First-principles data

Crystal	Space group	Case	Functional	Remark	Result
amorphous In-Ga-Zn oxide (In:Ga:Zn = 4:1:1)	-	In atom (bonded to 5 O; to 4 O without the defect; 3.90 Å from the defect) at an O vacancy holding one H (charge +1; as H on metal; the missing O was bonded to 4 In; nearest metals In at 2.0 Å, In at 2.1 Å, In at 2.2 Å, In at 2.8 Å and In at 3.7 Å)	HSE06 on r²SCAN geometries	such values missed their lab check, which had only other elements; a learned potential made the glass	¹¹⁵In quadrupolar coupling constant C_Q -331 MHz
gaseous MoF2Cl2	-	name: dichlorodifluoromolybdenum	B2GP-PLYP-D3(BJ)//ωB97X-D3(BJ)	the singlet is spin-contaminated, so the true gap is probably about twice this	ΔE(triplet → singlet) excluding zero-point energy 0.38 eV
elementary step CH₂C(O)CHCCH* + * → CH₂CCHCCH* + O* on Mo(110)	-	-	optB88-vdW//rev-vdW-DF2	not checked against measurements	ΔE of reaction with adsorbates at infinite separation -1.29 eV
α-cristobalite SiO₂(101) slab terminated by 4.9 single Si–OH groups per nm² of surface	-	etch step (*O)3Si(NH2) + HF(g) + H2O(g) → (*O)2SiF(NH2) + *OH + H2O(g) (HF breaking the Si-O back bond, with H2O as the proton's relay), computational cell spanning 1.63 nm² in the surface plane	HSE06-D3(BJ)//r²SCAN+rVV10 with a CCSD(T) cluster correction	not checked against measurements	total binding energy of the two coadsorbed reactants relative to the free molecules and surface (negative if bound) -1.17 eV; overall reaction energy (isolated reactants to isolated products) 0.33 eV; ΔE (separated reactants → adsorbed products) -0.15 eV
diamond cubic Si	Fd-3m	Ag on Si's site next to interstitial H, net spin 1 μB at charge +1 and 2 μB at charge 0	HISS	the spin is unsure; this method missed its lab check	(+/0) defect level above the top of the valence band 0.28 eV; (+/0) defect level below the bottom of the conduction band 1.14 eV
MoO₂Br* on the Si-terminated hexagonal MoSi₂(101̄1) surface	-	-	optB88-vdW//rev-vdW-DF2	the same calculation in rev-vdW-DF2 missed its lab check	surface binding energy of the adsorbate, E_b (negative if bound) -4.83 eV; reaction energy to form it from solid molybdenum and gaseous HBr, H₂O and H₂ -3.43 eV
clean NiAl(110)	-	Ti atom (bonded to 4 Br, and to Ni of the surface) of intact adsorbed TiBr4, at a coverage of 1.08/nm²	PBEsol ΔSCF on r²SCAN+rVV10 geometries	its lab check passed, but had no case like this; its calibration, in a metal, may not carry over; less sure for a transition metal in a compound	Ti 2p3/2 BE (vs. E_F, one-point calibration to experiment) 454.89 eV
pristine ruthenium (0001) substrate	-	surface Ru atom (bonded to 9 Ru, and to Cl of the adsorbate; level with the adsorbate-free surface's top heavy atom; one of 3 alike) beside reacted SiMe3Cl (split into C3H9Si (on Ru) and Cl (on Ru)), at a coverage of 0.99/nm²	RPBE ΔSCF on r²SCAN+rVV10 geometries	its lab check passed, but had no case like this; other products may be lower	Ru 3d5/2 BE (vs. E_F, one-point calibration to experiment) 279.73 eV; ΔBE(Ru 3d5/2) vs. the substrate peak -0.27 eV
m-HfO₂	-	Ni in an interstitial position, +2 charge state, 1 × 10²⁰ defects per cm³, at 300 K within the relaxation time approximation, excluding scattering by free carriers	r²SCAN + T-matrix and Boltzmann transport	this method missed its lab check on dopants that give free carriers; the defect's scattering is probably a little low; the host's anharmonic force constants fit less well than usual	phonon frequency at 50% thermal conductivity accumulation 2.2 THz; cutoff phonon mean free path for 50% accumulation of κ_lat 41 nm
the gas-phase reaction MoCl4(NCMe)2 → MoCl4(NCMe) + MeCN	-	NCMe: acetonitrile	r²SCAN-D4//PBE0-D3(BJ)	this method missed its lab check	bond dissociation enthalpy at 298 K 55.6 kJ mol⁻¹
gaseous CH3CH2CHSH	-	-	ωB97M-V//ωB97X-D3(BJ)	not checked against measurements	adiabatic ionization energy 6.69 eV
NH2NH adsorbed on Rh(111) precovered with 4.0 NH per nm²	-	1.01 nm² cell	optB88-vdW//rev-vdW-DF2	the same calculation in rev-vdW-DF2 missed its lab check on clean surfaces	ΔE_form (ref. NH₃(g) and H₂(g)) 0.96 eV; change in adsorption energy relative to the clean surface (positive = weaker binding) 0.49 eV
Al-incorporated HfO₂/SiO₂ on Si(001)	-	Si atom (bonded to 4 O at 1.61 to 1.62 Å; 2.9 Å into the amorphous SiO2 from the SiO2/HfO2 interface nearest the channel's upper face) in a stack	PBEsol ΔSCF on HSE06 geometries	atoms' shifts narrowly missed their lab check; one small model of the interface; the frozen core made Si's shifts 12% too large in test molecules; includes this model's interface dipole	Si 2p binding energy shift relative to the average inside the Si layer 3.23 eV; Si 2p binding energy shift without final-state screening, measured from the average line inside the silicon 1.20 eV; final-state contribution to the Si 2p core-level shift relative to the mean line inside the silicon 2.03 eV
amorphous InGaZnO4 (cooled at 270 K/ps)	-	O atom (bonded to 2 In and 1 Ga; 2.49 Å from the defect) at interstitial H (charge -1; as a hydroxyl; nearest metals Zn at 2.1 Å, Ga at 2.3 Å, Ga at 2.5 Å, In at 2.9 Å and In at 3.2 Å)	LAK on r²SCAN geometries	such values missed their lab check; a learned potential made the glass; metals trap two of the electrons, and in HSE06 such forms are almost never as stable as charge +1; includes a lasting rearrangement of the glass	¹⁷O quadrupolar coupling constant C_Q 4.84 MHz
Ag	Fm-3m	free-standing 0.56 nm diameter [111] nanowire, 10 atoms per repeat	RPBE on rescaled r²SCAN geometries	partly reconstructed from the ideal cut	electronic density of states at the Fermi energy, N(E_F) 0.268 states/(eV atom)
two-atom system of uncharged Cl and Ta in free space	-	lowest-lying state found, classical elastic scattering, repulsive part of the interaction, Ta initially at rest, vs. Cl lab kinetic energy	scalar-relativistic r²SCAN	not checked against measurements	cross-section for nuclear stopping at an energy of 120 eV 135 eV Å²; cross-section for nuclear stopping at an energy of 359 eV 251 eV Å²; cross-section for nuclear stopping at an energy of 1196 eV 443 eV Å²; cross-section for nuclear stopping at an energy of 3588 eV 686 eV Å²